{"formula": "LaZrTe3", "sg": "C2/m", "case": "(110) surface, 7.8 Å film", "xc": "DFT (LDA)", "remark": "doubtful: it includes the strain energy of another functional's geometry", "surface energy [J m⁻²]": 0.7}
{"formula": "(110) AgAsO3 surface", "sg": "C2/m, monoclinic", "case": "12.2 Å thin film", "xc": "DFT (LDA)", "surface energy [J m⁻²]": 0.9}